First-principles data

We ran VASP (PBEsol) on GeSi:Al (50% Si, N_Al = 10^19.5 cm⁻³, T_growth = 850 °C) and found that its log10 of the holes per cm³ is 19.50 and its supersaturation is -0.236 eV.
We ran our DFT code (r²SCAN) on gallium-doped germanium grown at 700 °C with a dopant concentration of 10^19.92 cm⁻³ and found that its log10 of the holes per cm³ is 19.92, its log10 of the solubility per cm³ is 20.82 and its supersaturation is -0.600 eV.
When 4H-SiC, doped with 10^17.9 cm⁻³ Al, grown at 1750 °C with anion share 1 is calculated with VASP (PBEsol), the log10 of the holes per cm³ is 17.38, the log10 of the compensating charge per cm³ is 13.04 and the supersaturation is -1.42 eV.
We ran VASP (PBEsol with hybrid band edges) on sodium-doped SnS with a dopant concentration of 10^19.8 cm⁻³, grown at 670 °C and anion share 1 and found that its log10 of the holes per cm³ is 19.95, its log10 of the compensating charge per cm³ is 14.95, its log10 of the solubility per cm³ is 20.51 and its supersaturation is -0.300 eV.